Simulation summary

Al3TaN4 (P63mc, No. 186), (11-21) facet / r2SCAN (remark: may be polar) / specific surface energy 2.1 J/m2
RbSc7Ta2B16O2 (R-3m, No. 166) / r2SCAN+rVV10 / volume per atom 10 Å^3/atom
CoRhGa2 (Fm-3m, No. 225) / PBEsol / incompressibility 200 GPa
MgPd3TlSb (P3m1, No. 156), (0001) facet / r2SCAN / molecular H2O adsorption energy (DFT, r2SCAN) -0.21 eV